Calculated properties

crystal & system & method & remark & result \\
\hline
gaseous Ru(allyl)2(CO) & name: bis(allyl)(carbonyl)ruthenium & G0W0@ωB97X-D3(BJ)//ωB97X-D3(BJ) & not checked against measurements & ionisation energy of occupied level 13, counted from the highest, degenerate levels grouped 14.9 eV; ionisation energy of occupied level 14, counted from the highest, degenerate levels grouped 15.1 eV; ionisation energy of occupied level 15, counted from the highest, degenerate levels grouped 15.2 eV; ionisation energy of occupied level 16, counted from the highest, degenerate levels grouped 16.4 eV; ionisation energy of occupied level 17, counted from the highest, degenerate levels grouped 18.2 eV; ionisation energy of occupied level 18, counted from the highest, degenerate levels grouped 18.7 eV \\
gaseous SiF3(NHtBu) & name: (tert-butylamino)trifluorosilane & G0W0@ωB97X-D3(BJ)//ωB97X-D3(BJ) & - & ionisation energy of occupied level 13, counted from the highest, degenerate levels grouped 16.3 eV; ionisation energy of occupied level 14, counted from the highest, degenerate levels grouped 16.4 eV; ionisation energy of occupied level 15, counted from the highest, degenerate levels grouped 16.7 eV; ionisation energy of occupied level 16, counted from the highest, degenerate levels grouped 17.8 eV; ionisation energy of occupied level 17, counted from the highest, degenerate levels grouped 17.9 eV; ionisation energy of occupied level 18, counted from the highest, degenerate levels grouped 19.3 eV \\
gaseous ZrF2(NMe2)2 & name: bis(dimethylamido)difluorozirconium & G0W0@ωB97X-D3(BJ)//ωB97X-D3(BJ) & not checked against measurements & ionisation energy of occupied level 13, counted from the highest, degenerate levels grouped 15.8 eV; ionisation energy of occupied level 14, counted from the highest, degenerate levels grouped 16.1 eV; ionisation energy of occupied level 15, counted from the highest, degenerate levels grouped 20.1 eV; ionisation energy of occupied level 16, counted from the highest, degenerate levels grouped 23.2 eV; ionisation energy of occupied level 17, counted from the highest, degenerate levels grouped 27.4 eV; ionisation energy of occupied level 18, counted from the highest, degenerate levels grouped 33.8 eV \\
gaseous Ni(OH)2 & name: dihydroxonickel & G0W0@ωB97X-D3(BJ)//ωB97X-D3(BJ) & not checked against measurements & ionisation energy of occupied level 13, counted from the highest, degenerate levels grouped 17.5 eV; ionisation energy of occupied level 14, counted from the highest, degenerate levels grouped 17.8 eV; ionisation energy of occupied level 15, counted from the highest, degenerate levels grouped 30.1 eV \\
gaseous TiF4(PMe3) & name: tetrafluoro(trimethylphosphine)titanium & G0W0@ωB97X-D3(BJ)//ωB97X-D3(BJ) & not checked against measurements & ionisation energy of occupied level 13, counted from the highest, degenerate levels grouped 16.2 eV; ionisation energy of occupied level 14, counted from the highest, degenerate levels grouped 18.7 eV; ionisation energy of occupied level 15, counted from the highest, degenerate levels grouped 23.3 eV; ionisation energy of occupied level 16, counted from the highest, degenerate levels grouped 25.1 eV; ionisation energy of occupied level 17, counted from the highest, degenerate levels grouped 35.1 eV; ionisation energy of occupied level 18, counted from the highest, degenerate levels grouped 35.7 eV \\
gaseous CH3CHF & name: 1-fluoroethyl radical & G0W0@ωB97X-D3(BJ)//ωB97X-D3(BJ) & not checked against measurements & ionisation energy of occupied level 13, counted from the highest, degenerate levels grouped 37.9 eV \\
gaseous Sn(hmds) & name: (bis(trimethylsilyl)amido)tin & G0W0@ωB97X-D3(BJ)//ωB97X-D3(BJ) & not checked against measurements & ionisation energy of occupied level 13, counted from the highest, degenerate levels grouped 14.8 eV; ionisation energy of occupied level 14, counted from the highest, degenerate levels grouped 15.4 eV; ionisation energy of occupied level 15, counted from the highest, degenerate levels grouped 16.2 eV; ionisation energy of occupied level 16, counted from the highest, degenerate levels grouped 21.9 eV; ionisation energy of occupied level 17, counted from the highest, degenerate levels grouped 22.5 eV; ionisation energy of occupied level 18, counted from the highest, degenerate levels grouped 22.8 eV \\
gaseous CoCl(CO)2 & name: dicarbonylchlorocobalt & G0W0@ωB97X-D3(BJ)//ωB97X-D3(BJ) & not checked against measurements & ionisation energy of occupied level 13, counted from the highest, degenerate levels grouped 12.2 eV; ionisation energy of occupied level 14, counted from the highest, degenerate levels grouped 15.8 eV; ionisation energy of occupied level 15, counted from the highest, degenerate levels grouped 16.2 eV; ionisation energy of occupied level 16, counted from the highest, degenerate levels grouped 17.2 eV; ionisation energy of occupied level 17, counted from the highest, degenerate levels grouped 17.3 eV; ionisation energy of occupied level 18, counted from the highest, degenerate levels grouped 20.2 eV \\
gaseous SeI3 & name: selenium triiodide & G0W0@ωB97X-D3(BJ)//ωB97X-D3(BJ) & not checked against measurements & ionisation energy of occupied level 13, counted from the highest, degenerate levels grouped 19.5 eV; ionisation energy of occupied level 14, counted from the highest, degenerate levels grouped 19.9 eV; ionisation energy of occupied level 15, counted from the highest, degenerate levels grouped 21.2 eV; ionisation energy of occupied level 16, counted from the highest, degenerate levels grouped 21.5 eV; ionisation energy of occupied level 17, counted from the highest, degenerate levels grouped 24.3 eV \\
gaseous MoBr2(CO)4 & name: dibromotetracarbonylmolybdenum & G0W0@ωB97X-D3(BJ)//ωB97X-D3(BJ) & not checked against measurements & ionisation energy of occupied level 13, counted from the highest, degenerate levels grouped 17.1 eV; ionisation energy of occupied level 14, counted from the highest, degenerate levels grouped 19.8 eV; ionisation energy of occupied level 15, counted from the highest, degenerate levels grouped 20.1 eV; ionisation energy of occupied level 16, counted from the highest, degenerate levels grouped 23.2 eV; ionisation energy of occupied level 17, counted from the highest, degenerate levels grouped 36.0 eV \\
gaseous toluene & - & G0W0@ωB97X-D3(BJ)//ωB97X-D3(BJ) & not checked against measurements & ionisation energy of occupied level 13, counted from the highest, degenerate levels grouped 22.1 eV; ionisation energy of occupied level 14, counted from the highest, degenerate levels grouped 23.3 eV; ionisation energy of occupied level 15, counted from the highest, degenerate levels grouped 24.3 eV; ionisation energy of occupied level 16, counted from the highest, degenerate levels grouped 26.4 eV \\
gaseous FeCp & name: (cyclopentadienyl)iron & G0W0@ωB97X-D3(BJ)//ωB97X-D3(BJ) & not checked against measurements; a ground state's spin is unsure & ionisation energy of occupied level 13, counted from the highest, degenerate levels grouped 14.1 eV; ionisation energy of occupied level 14, counted from the highest, degenerate levels grouped 14.1 eV; ionisation energy of occupied level 15, counted from the highest, degenerate levels grouped 17.8 eV; ionisation energy of occupied level 16, counted from the highest, degenerate levels grouped 17.9 eV; ionisation energy of occupied level 17, counted from the highest, degenerate levels grouped 18.2 eV; ionisation energy of occupied level 18, counted from the highest, degenerate levels grouped 22.7 eV \\
gaseous Ga(OEt)2 & name: diethoxogallium & G0W0@ωB97X-D3(BJ)//ωB97X-D3(BJ) & not checked against measurements & ionisation energy of occupied level 13, counted from the highest, degenerate levels grouped 15.8 eV; ionisation energy of occupied level 14, counted from the highest, degenerate levels grouped 16.2 eV; ionisation energy of occupied level 15, counted from the highest, degenerate levels grouped 16.5 eV; ionisation energy of occupied level 16, counted from the highest, degenerate levels grouped 20.1 eV; ionisation energy of occupied level 17, counted from the highest, degenerate levels grouped 20.3 eV; ionisation energy of occupied level 18, counted from the highest, degenerate levels grouped 23.8 eV \\
gaseous Ga(NMe2)2 & name: bis(dimethylamido)gallium & G0W0@ωB97X-D3(BJ)//ωB97X-D3(BJ) & not checked against measurements & ionisation energy of occupied level 13, counted from the highest, degenerate levels grouped 16.4 eV; ionisation energy of occupied level 14, counted from the highest, degenerate levels grouped 19.8 eV; ionisation energy of occupied level 15, counted from the highest, degenerate levels grouped 20.1 eV; ionisation energy of occupied level 16, counted from the highest, degenerate levels grouped 22.6 eV; ionisation energy of occupied level 17, counted from the highest, degenerate levels grouped 22.7 eV; ionisation energy of occupied level 18, counted from the highest, degenerate levels grouped 25.4 eV \\
gaseous FeI(CO) & name: carbonyliodoiron & G0W0@ωB97X-D3(BJ)//ωB97X-D3(BJ) & not checked against measurements & ionisation energy of occupied level 13, counted from the highest, degenerate levels grouped 20.0 eV; ionisation energy of occupied level 14, counted from the highest, degenerate levels grouped 35.7 eV \\
gaseous NbCl4(NCO) & name: tetrachloro(isocyanato)niobium & G0W0@ωB97X-D3(BJ)//ωB97X-D3(BJ) & not checked against measurements & ionisation energy of occupied level 13, counted from the highest, degenerate levels grouped 25.5 eV; ionisation energy of occupied level 14, counted from the highest, degenerate levels grouped 28.9 eV; ionisation energy of occupied level 15, counted from the highest, degenerate levels grouped 34.5 eV \\
gaseous Si(OH)2(OEt)2 & name: diethoxydihydroxysilane & G0W0@ωB97X-D3(BJ)//ωB97X-D3(BJ) & - & ionisation energy of occupied level 13, counted from the highest, degenerate levels grouped 16.6 eV; ionisation energy of occupied level 14, counted from the highest, degenerate levels grouped 17.1 eV; ionisation energy of occupied level 15, counted from the highest, degenerate levels grouped 17.9 eV; ionisation energy of occupied level 16, counted from the highest, degenerate levels grouped 19.0 eV \\
gaseous GeH2(thf) & name: dihydrido(tetrahydrofuran)germanium & G0W0@ωB97X-D3(BJ)//ωB97X-D3(BJ) & not checked against measurements & ionisation energy of occupied level 13, counted from the highest, degenerate levels grouped 20.4 eV; ionisation energy of occupied level 14, counted from the highest, degenerate levels grouped 20.8 eV; ionisation energy of occupied level 15, counted from the highest, degenerate levels grouped 24.6 eV; ionisation energy of occupied level 16, counted from the highest, degenerate levels grouped 25.6 eV; ionisation energy of occupied level 17, counted from the highest, degenerate levels grouped 33.0 eV \\
gaseous Cu(acac)(CNMe) & name: (acetylacetonato)(methyl isocyanide)copper & G0W0@ωB97X-D3(BJ)//ωB97X-D3(BJ) & not checked against measurements & ionisation energy of occupied level 13, counted from the highest, degenerate levels grouped 13.8 eV; ionisation energy of occupied level 14, counted from the highest, degenerate levels grouped 14.4 eV; ionisation energy of occupied level 15, counted from the highest, degenerate levels grouped 14.6 eV; ionisation energy of occupied level 16, counted from the highest, degenerate levels grouped 15.4 eV; ionisation energy of occupied level 17, counted from the highest, degenerate levels grouped 15.5 eV; ionisation energy of occupied level 18, counted from the highest, degenerate levels grouped 16.8 eV \\
gaseous MoCp(CO)2 & name: dicarbonyl(cyclopentadienyl)molybdenum & G0W0@ωB97X-D3(BJ)//ωB97X-D3(BJ) & not checked against measurements & ionisation energy of occupied level 13, counted from the highest, degenerate levels grouped 15.0 eV; ionisation energy of occupied level 14, counted from the highest, degenerate levels grouped 17.7 eV; ionisation energy of occupied level 15, counted from the highest, degenerate levels grouped 17.9 eV; ionisation energy of occupied level 16, counted from the highest, degenerate levels grouped 18.0 eV; ionisation energy of occupied level 17, counted from the highest, degenerate levels grouped 18.4 eV; ionisation energy of occupied level 18, counted from the highest, degenerate levels grouped 23.0 eV \\
gaseous TiCpBr3 & name: tribromo(cyclopentadienyl)titanium & G0W0@ωB97X-D3(BJ)//ωB97X-D3(BJ) & not checked against measurements & ionisation energy of occupied level 13, counted from the highest, degenerate levels grouped 23.5 eV; ionisation energy of occupied level 14, counted from the highest, degenerate levels grouped 23.6 eV; ionisation energy of occupied level 15, counted from the highest, degenerate levels grouped 28.2 eV \\
gaseous Zr(NEtMe) & name: (ethylmethylamido)zirconium & G0W0@ωB97X-D3(BJ)//ωB97X-D3(BJ) & not checked against measurements; a ground state's spin is unsure & ionisation energy of occupied level 13, counted from the highest, degenerate levels grouped 19.4 eV; ionisation energy of occupied level 14, counted from the highest, degenerate levels grouped 21.9 eV; ionisation energy of occupied level 15, counted from the highest, degenerate levels grouped 24.1 eV; ionisation energy of occupied level 16, counted from the highest, degenerate levels grouped 27.4 eV; ionisation energy of occupied level 17, counted from the highest, degenerate levels grouped 36.2 eV; ionisation energy of occupied level 18, counted from the highest, degenerate levels grouped 37.2 eV \\
gaseous SiMe3(CH2tBu) & name: trimethyl(neopentyl)silane & G0W0@ωB97X-D3(BJ)//ωB97X-D3(BJ) & - & ionisation energy of occupied level 13, counted from the highest, degenerate levels grouped 17.8 eV \\
gaseous Mo(PhEt)(CO)3 & name: tricarbonyl(ethylbenzene)molybdenum & G0W0@ωB97X-D3(BJ)//ωB97X-D3(BJ) & not checked against measurements & ionisation energy of occupied level 13, counted from the highest, degenerate levels grouped 15.0 eV; ionisation energy of occupied level 14, counted from the highest, degenerate levels grouped 15.1 eV; ionisation energy of occupied level 15, counted from the highest, degenerate levels grouped 15.6 eV; ionisation energy of occupied level 16, counted from the highest, degenerate levels grouped 16.4 eV; ionisation energy of occupied level 17, counted from the highest, degenerate levels grouped 17.6 eV; ionisation energy of occupied level 18, counted from the highest, degenerate levels grouped 17.9 eV \\
gaseous Sc(NHMe)3 & name: tris(methylamido)scandium & G0W0@ωB97X-D3(BJ)//ωB97X-D3(BJ) & not checked against measurements & ionisation energy of occupied level 13, counted from the highest, degenerate levels grouped 26.0 eV; ionisation energy of occupied level 14, counted from the highest, degenerate levels grouped 37.5 eV \\
gaseous RuI(CO)2 & name: dicarbonyliodoruthenium & G0W0@ωB97X-D3(BJ)//ωB97X-D3(BJ) & not checked against measurements & ionisation energy of occupied level 13, counted from the highest, degenerate levels grouped 16.9 eV; ionisation energy of occupied level 14, counted from the highest, degenerate levels grouped 19.6 eV; ionisation energy of occupied level 15, counted from the highest, degenerate levels grouped 20.4 eV; ionisation energy of occupied level 16, counted from the highest, degenerate levels grouped 35.4 eV \\
gaseous PtCp(OH) & name: (cyclopentadienyl)(hydroxo)platinum & G0W0@ωB97X-D3(BJ)//ωB97X-D3(BJ) & not checked against measurements & ionisation energy of occupied level 13, counted from the highest, degenerate levels grouped 18.1 eV; ionisation energy of occupied level 14, counted from the highest, degenerate levels grouped 18.6 eV; ionisation energy of occupied level 15, counted from the highest, degenerate levels grouped 22.7 eV; ionisation energy of occupied level 16, counted from the highest, degenerate levels grouped 23.5 eV; ionisation energy of occupied level 17, counted from the highest, degenerate levels grouped 27.5 eV; ionisation energy of occupied level 18, counted from the highest, degenerate levels grouped 29.2 eV \\
gaseous TiCl3(hmds) & name: (bis(trimethylsilyl)amido)trichlorotitanium & G0W0@ωB97X-D3(BJ)//ωB97X-D3(BJ) & not checked against measurements & ionisation energy of occupied level 13, counted from the highest, degenerate levels grouped 13.7 eV; ionisation energy of occupied level 14, counted from the highest, degenerate levels grouped 14.0 eV; ionisation energy of occupied level 15, counted from the highest, degenerate levels grouped 14.2 eV; ionisation energy of occupied level 16, counted from the highest, degenerate levels grouped 14.6 eV; ionisation energy of occupied level 17, counted from the highest, degenerate levels grouped 15.0 eV; ionisation energy of occupied level 18, counted from the highest, degenerate levels grouped 15.5 eV \\
gaseous TiCpMe2 & name: (cyclopentadienyl)dimethyltitanium & G0W0@ωB97X-D3(BJ)//ωB97X-D3(BJ) & not checked against measurements & ionisation energy of occupied level 13, counted from the highest, degenerate levels grouped 22.7 eV; ionisation energy of occupied level 14, counted from the highest, degenerate levels grouped 27.2 eV \\
gaseous RhHCl & name: chlorohydridorhodium & G0W0@ωB97X-D3(BJ)//ωB97X-D3(BJ) & not checked against measurements & ionisation energy of occupied level 13, counted from the highest, degenerate levels grouped 13.3 eV; ionisation energy of occupied level 14, counted from the highest, degenerate levels grouped 23.6 eV \\
gaseous B(tBu)Cl2 & name: (tert-butyl)dichloroborane & G0W0@ωB97X-D3(BJ)//ωB97X-D3(BJ) & - & ionisation energy of occupied level 13, counted from the highest, degenerate levels grouped 19.2 eV \\
gaseous VCl3(NHtBu) & name: (tert-butylamido)trichlorovanadium & G0W0@ωB97X-D3(BJ)//ωB97X-D3(BJ) & not checked against measurements & ionisation energy of occupied level 13, counted from the highest, degenerate levels grouped 13.2 eV; ionisation energy of occupied level 14, counted from the highest, degenerate levels grouped 13.2 eV; ionisation energy of occupied level 15, counted from the highest, degenerate levels grouped 13.5 eV; ionisation energy of occupied level 16, counted from the highest, degenerate levels grouped 13.5 eV; ionisation energy of occupied level 17, counted from the highest, degenerate levels grouped 13.6 eV; ionisation energy of occupied level 18, counted from the highest, degenerate levels grouped 14.0 eV \\